DFT results

Formula, Symmetry, System, Functional, Result
SrZnPF (100), P4/nmm, 8.1 Å slab, DFT (PBE), average nearest-neighbor distance 2.397 angstrom; film thickness measured between the outermost atomic centers 6.337 angstrom; closest atom–atom distance 2.325 angstrom
ordered MoS1.5Se0.5, C2/m, "two-dimensional (2D) nanosheet, 1-layer", r2SCAN+D3(BJ), average nearest-neighbor distance 2.420 angstrom; vertical height h between the lowest and highest atoms 3.264 angstrom; a-axis length 3.204 angstrom; b lattice parameter 5.544 angstrom
titanium tantalum niobium carbide (TiTaNbC3), I4mm, "(110) face, 6.6 Å slab", DFT (PBEsol), average nearest-neighbor distance 2.122 angstrom; film thickness measured between the outermost atomic centers 4.544 angstrom; closest atom–atom distance 2.067 angstrom
Co-Cu compound CoCu, R-3m, "(11-20) face, 6.1 Å slab", DFT (PBEsol), average nearest-neighbor distance 2.368 angstrom; film thickness measured between the outermost atomic centers 4.905 angstrom; closest atom–atom distance 2.275 angstrom
zinc chloride (ZnCl2), R-3m, "two-dimensional (2D) nanosheet, N = 2 layers", rev-vdW-DF2, average nearest-neighbor distance 2.473 angstrom; vertical height h between the lowest and highest atoms 8.623 angstrom; average layer spacing d_avg 5.864 angstrom
ruthenium (Ru), -, "slab cut parallel to the (10-10) plane, ~9 Å thick, outermost Ru replaced by Pd", DFT (LDA), average nearest-neighbor distance 2.608 angstrom; vertical height h between the lowest and highest atoms 7.700 angstrom; dNN between a substituted site and the rest of the film 2.629 angstrom
aluminum (Al), -, "(111) face, 20.9 Å slab", DFT (PBEsol), average nearest-neighbor distance 2.841 angstrom; film thickness measured between the outermost atomic centers 18.63 angstrom; closest atom–atom distance 2.840 angstrom
CdZn2S2Se (100), Imm2, 7.9 Å slab, DFT (PBEsol), average nearest-neighbor distance 2.339 angstrom; film thickness measured between the outermost atomic centers 6.430 angstrom; closest atom–atom distance 2.270 angstrom
titanium dioxide (TiO2), Pnma, "(001) face, 18.0 Å slab", DFT (PBEsol), average nearest-neighbor distance 1.832 angstrom; film thickness measured between the outermost atomic centers 16.86 angstrom; closest atom–atom distance 1.771 angstrom
ordered Hf0.25Zr0.75 (11-20), P-6m2, 7.9 Å slab, DFT (PBEsol), average nearest-neighbor distance 3.000 angstrom; film thickness measured between the outermost atomic centers 6.079 angstrom; closest atom–atom distance 2.984 angstrom
scandium copper gallium oxide (ScCu2GaO4), P-3m1, "(11-20) face, 4.6 Å slab", DFT (r2SCAN), average nearest-neighbor distance 1.851 angstrom; film thickness measured between the outermost atomic centers 3.078 angstrom; closest atom–atom distance 1.806 angstrom
ordered Mg0.5Zn0.5O (100), Cmmm, 15.5 Å slab, DFT (PBEsol), average nearest-neighbor distance 1.922 angstrom; film thickness measured between the outermost atomic centers 14.54 angstrom; closest atom–atom distance 1.885 angstrom
HfNiGeSi (100), Pmn21, 3.9 Å slab, DFT (PBEsol), average nearest-neighbor distance 2.415 angstrom; film thickness measured between the outermost atomic centers 2.505 angstrom; closest atom–atom distance 2.305 angstrom
WMo3, R-3m, "(0001) surface, 4.6 Å film", DFT (PBE), average nearest-neighbor distance 2.476 angstrom; film thickness measured between the outermost atomic centers 3.152 angstrom; closest atom–atom distance 2.412 angstrom
orthorhombic platinum silicide (010), -, 7.2 Å slab, DFT (PBEsol), average nearest-neighbor distance 2.377 angstrom; film thickness measured between the outermost atomic centers 5.384 angstrom; closest atom–atom distance 2.349 angstrom
molybdenum vanadium sulfide (MoVS4), Pmma, "two-dimensional (2D) nanosheet, N = 2 layers", PBE+D3(BJ), average nearest-neighbor distance 2.353 angstrom; vertical height h between the lowest and highest atoms 8.975 angstrom; average layer spacing d_avg 5.902 angstrom